Formula	Space group	Case	Functional	Magnetic moment per atom [μB per atom]
cubic SrMnO₃	-	on the lattice of SrVO3	r²SCAN	0.61
trigonal FeCoCu	P3m1	on the lattice of FeCoPt	WC	1.39
NiAs-type MnSe	P63/mmc	-2% biaxial strain in the (0001) plane	LDA	0.00
La2NiO4	I4/mmm	at 2 GPa	PBE+rVV10L	0.16
monoclinic La₃Re₂O₁₀	C2/m	-1.5% biaxial strain in the (001) plane	GGA-PBE	0.05
rhombohedral Fe₃Co₃S₈	R3̄m	-1.5% biaxial strain in the (0001) plane	GGA-PBE	0.24
cubic BaSrMnWO₆	F4̄3m	at 16 GPa	GGA-PBEsol	0.10
tetragonal Sr₂HfRuO₆	I4/m	+1.2% uniaxial strain along [110]	revPBE	0.20